{"compound": "trigonal AlPO₄(0001)/trigonal HfS₂(0001) stack", "method": "r2SCAN+rVV10 with HSE06 band edges", "valence offset (film less substrate) [eV]": -1.31, "conduction offset (film less substrate) [eV]": 4.69}